Simulation summary

Compound & System & Method & Remark & Shortest bond length between an Co atom of the adsorbate and an Si atom of the surface [angstrom] & Shortest bond length between an C atom of the adsorbate and an Si atom of the surface [angstrom] & Shortest bond length between an Co atom of the adsorbate and an N atom of the surface [angstrom] & Shortest bond length between an C atom of the adsorbate and an N atom of the surface [angstrom] & Largest Co-C bond length change, adsorbed minus free molecule [angstrom] & Largest C-C bond length change upon adsorption [angstrom] \\
\hline
CoCp2 adsorbed on bare β-Si3N4(0001) & associative (non-dissociative) adsorption at 0.67 nm⁻² & r²SCAN+rVV10 & partly dissociated, with a bond stretched by over 18%; the surface is metastable, as it has a lower form & 2.69 & 1.90 & 1.89 & 1.45 & 1.850 & 0.170 \\